Simulation summary

1. clean Ru(0001) surface, surface Ru atom (bonded to 9 Ru, and to 2 C of the adsorbate; 0.1 Å above the adsorbate-free surface's top heavy atom; one of 2 alike) beside reacted Pt(MeCp)Me3 (split into C2H6Pt (on Ru), C6H7 (on Ru) and CH3 (on Ru)), surface coverage 0.99 nm⁻²: r²SCAN+rVV10 (remark: other products may be lower) shortest bond length Ru-Ru 2.65 Å, longest bond length Ru-Ru 2.75 Å, shortest bond length Ru-C (to the adsorbate) 2.24 Å, longest bond length Ru-C (to the adsorbate) 2.36 Å